{"formula": "beta-trisilicon tetranitride", "sg": "P63/m, #176", "case": "N_Si, spin state with total moment 0 μB for defect charge -3 and 1 μB for defect charge -4, metastable form of the defect at charge -3", "xc": "r²SCAN", "remark": "a lower electronic state was found; one charge is never the lowest (negative U); the same atoms are lower as another defect; an unsure charge correction; one vibration describes it poorly; from an extrapolated curve; such values missed their lab check", "Huang–Rhys factor in charge state -4, starting from the geometry of charge state -3": 60}
{"formula": "the reaction HI* → H* + I* on Mo(321)", "xc": "harmonic transition-state theory on r2SCAN+rVV10//rev-vdW-DF2", "remark": "the same calculation in rev-vdW-DF2 missed its lab check on barriers; the saddle is mainly another motion than the bond's breaking", "200 °C forward rate constant, log10(k/s⁻¹)": 11.2, "300 °C forward rate constant, log10(k/s⁻¹)": 11.4, "400 °C forward rate constant, log10(k/s⁻¹)": 11.5, "log10 of the reverse reaction rate per site in s⁻¹ at unit coverages and 300 °C": -12.3, "log10 of the reactive uptake coefficient per gas-surface collision at T = 300 °C": 0.0}
{"formula": "F on O's site in amorphous InGaZnO4 (cooled at 270 K/ps)", "case": "at an O site originally bonded to Zn at 1.93 Å, In at 2.06 Å, In at 2.13 Å", "xc": "HSE06 (relaxed in HSE06)", "remark": "a learned potential made the glass; not checked against measurements; one site in one model", "E_c − ε(+1/-1) [eV]": -1.04}
{"formula": "gas-phase reaction MoF3 → MoF2 + F", "xc": "ωB97M-V//PBE0-D3(BJ) in PySCF", "BDE_298 [kJ/mol]": 528.0}